DFT results

Crystal  Case  Theory  Remark  Mean formation energy per adsorbate (13.3 per nm², against H2O(g) and H2(g)) [eV]
OH adsorbed on Mo(111)  cell cross-section 1.2 nm^2  optB88-vdW//rev-vdW-DF2  at best metastable in rev-vdW-DF2  -1.18